Computed values

Compound & Symmetry & System & Functional & Result \\
\hline
AlPTe$_{2}$Se$_{2}$ & P1 & - & SCAN & electron effective mass 0.56 m_e \\
Pd$_{8}$Te & - & film, in (110) orientation,, thickness: approx. 12 Å & HISS & calculated band gap 0.00 eV \\